First-principles data

LAK on r2SCAN geometries run on amorphous indium gallium oxide with an atomic In:Ga ratio of 2:1, In atom (bonded to 5 O; 3.84 Å from the defect) at interstitial H (charge -1; as a hydroxyl; nearest metals Ga at 2.6 Å, In at 2.7 Å, In at 2.7 Å, In at 2.8 Å and Ga at 3.0 Å) (remark: such values missed their lab check, which had only other elements; a learned potential made the glass; it may ionize in a larger cell; metals trap two of the electrons, and in HSE06 such forms are almost never as stable as charge +1) finished: quadrupole coupling C_Q of ¹¹⁵In = -323 MHz
r2SCAN run on amorphous In-Zn oxide (In:Zn = 5:1), In atom (bonded to 6 O at 2.07 to 2.39 Å) (the lower in coupling of 2 such), defect-free, quenched sample 3 (remark: such values missed their lab check, which had only other elements; a learned potential made the glass) finished: quadrupole coupling C_Q of ¹¹⁵In = -297 MHz, field-gradient asymmetry η = 0.44
r2SCAN run on amorphous indium gallium oxide with an atomic In:Ga ratio of 3:1, In atom (neighbours O at 2.11, 2.14, 2.15, 2.20, 2.24 and 2.30 Å; nearest metal Ga at 2.96 Å; 3.69 Å from the defect) at interstitial H (charge +1; as a hydroxyl; nearest metals In at 2.7 Å, In at 2.7 Å, In at 2.8 Å, In at 2.9 Å and In at 3.0 Å) (remark: such values missed their lab check, which had only other elements; a learned potential made the glass; includes a lasting rearrangement of the glass) finished: quadrupole coupling C_Q of ¹¹⁵In = 176 MHz, field-gradient asymmetry η = 0.22